Formula; Space group; System; Functional; Remark; Result
monoclinic Sc2GeHfO7; Cm; (001) plane strained biaxially by +2%, remaining dimensions unchanged; DFT-PBE; doubtful; hole mass (harmonic mean over directions) 3.890 m_e
tetragonal sodium bismuth titanium oxide (NaBiTi2O6); I-42m; -; DFT (LDA); doubtful; hole mass (harmonic mean over directions) 1.982 m_e
trigonal indium scandium nitride (InScN2); P3m1; -; GLLB-SC; doubtful; hole mass (harmonic mean over directions) 0.683 m_e
monoclinic In8P5As3; Pm; -; PBE+D3(BJ); doubtful: the gap is so narrow that the bands may be inverted; hole mass (harmonic mean over directions) 0.063 m_e
monoclinic barium lead niobium sulfide (Ba3Pb3Nb4S16); C2/m; -; DFT-PBE; -; hole mass (harmonic mean over directions) 1.403 m_e
trigonal GeTi3O8; P312; -; DFT-PBEsol; doubtful; hole mass (harmonic mean over directions) 1.720 m_e
monoclinic NaP2BiSe6; P2_1; -; DFT-PBE; -; hole mass (harmonic mean over directions) 1.286 m_e
orthorhombic scandium niobium oxide (ScNbO4); Cmmm; +3.6% [100]/[001] shear strain; DFT (r2SCAN); -; "hole mass (harmonic mean over directions) 2.065 m_e; energy relative to the unstrained cell 6.320 meV/atom; shear stress 4.715 GPa"
rhombohedral lead aluminum zirconium oxide (PbAl2ZrO6); R32; -; DFT (r2SCAN); -; hole mass (harmonic mean over directions) 1.315 m_e
Pb2BiNbO6; Pmm2; -; r2SCAN+rVV10; doubtful; hole mass (harmonic mean over directions) 1.405 m_e
trigonal KMgNiO6I; P312; -; mBJ; doubtful; hole mass (harmonic mean over directions) 4.787 m_e
pyrargyrite (Ag3SbS3); R3c; at a pressure of 1 GPa; DFT-PBE; -; hole mass (harmonic mean over directions) 0.500 m_e